compound  space group  case  method  remark  result  expt.
Fe3IrSi4  R3  neutral silicon monovacancy (next to 5 Fe, 2 Ir and 6 Si), 32-atom supercell, referenced to the pure elements  DFT-PBEsol  -  ΔEf 2.58 eV  -
Rh2AgZn3  P4/mmm  neutral Rh vacancy, 24-atom cell  DFT-r2SCAN  -  DOS near EF (about ±0.4 eV) 0.287 states/eV per atom  -
RuNi4 (110) surface  I4/m  d_slab = 11.9 Å  r2SCAN+rVV10  -  specific surface energy 3.09 J/m²  -
2H-BaNiO3  P63/mmc  Re substituting for Ni, 1 in 6  mTASK  -  M_tot per cell 3 Bohr magnetons; highest spin magnetic moment among all atomic sites 1.233 Bohr magnetons  -
BaCaRh2Ge2  P4mm  neutral rhodium monovacancy, 24 atoms per supercell  DFT-r2SCAN  -  DOS near EF (about ±0.4 eV) 0.551 states/eV per atom  -
La3Rh2In3  P-1  neutral rhodium monovacancy, 32 atoms per supercell  DFT-PBEsol  -  DOS near EF (about ±0.4 eV) 0.645 states/eV per atom  -
D1a MoNi4  -  -  MACE-MPA-0 (machine-learned potential)  -  G_Hill 91.00 GPa; modulus of elasticity (Hill average) 240.1 GPa; C11 311.0 GPa; C12 155.6 GPa; C13 188.8 GPa; C33 304.1 GPa  Ni0.8Mo0.2 (alloy, Fm-3m): Young's modulus 189 GPa (film, electrodeposited, 29 wt% Mo, about 6 nm grains, nanoindentation)
Ta2W (10-10) surface  P-3m1  d_slab = 7.9 Å  HISS  -  calculated band gap 0.00 eV  -
sodium hexachloropalladate  R-3  sheet, 4 monolayers  HSE06+D3  doubtful: the cell may not be fully relaxed  energy of cleavage 0.20 J/m²  -
SrRuGa  P4/nmm  -  DFT-PBEsol  -  cell volume per atom 23.1 Å3/atom  -
CaCoNiGe2  I-4m2  neutral Co vacancy, 25-atom cell  DFT-HSE06  -  DOS near EF (about ±0.4 eV) 0.348 states/eV per atom; spin polarization near the Fermi level 8.73 %; M_tot per cell 6.426 Bohr magnetons; highest spin magnetic moment among all atomic sites 1.715 Bohr magnetons  -
LiAuH2  R-3m  -  PET-OMat-S (machine-learned potential)  -  cell volume per atom 10.7 Å3/atom  -
Pb2SeTe (11-20) surface  R3m  d_slab = 6.5 Å  DFT-HSE06  -  mean nearest-neighbor separation 2.876 Å; slab thickness d between the centres of the outermost atoms 4.457 Å; minimum distance between any two atoms 2.748 Å  -
Mg12PtIn3  P4/mmm  Hg substituting for In (site 2 of 2), 1 in 6  rMS-RPBEl  -  DOS near EF (about ±0.4 eV) 0.405 states/eV per atom  -
BeZnTe2  Cm  neutral zinc monovacancy (site 1 of 2), 32 atoms per supercell  DFT-r2SCAN  -  average outward displacement of the defect's nearest neighbors -0.123 Å; largest displacement magnitude among host-lattice atoms 0.182 Å  -
Ba3Sn2 (100) surface  P43212  d_slab = 9.8 Å  DFT (LDA)  -  work function φ 2.75 eV  -